| Formula | Case | Theory | Remark | Harmonic wavenumber (intensity-weighted mean) [cm-1] |
|---|---|---|---|---|
| α-cristobalite SiO2(101) with 4.9 single silanols per nm² | band of the skeletal bend at C bonded to three C and Ru (2 modes per cell) at the reacting site before the step O-Ru(EtCp)* + N2H4 → O-Ru(NHNH2)* + EtCpH (earlier: Ru(EtCp)(dmpd) binds at O-H and loses dmpd as Hdmpd; dmpd = 2,4-dimethylpentadienyl), 1.6 nm² cell | rev-vdW-DF2 | such values missed their lab check in r2SCAN+rVV10 | 582 |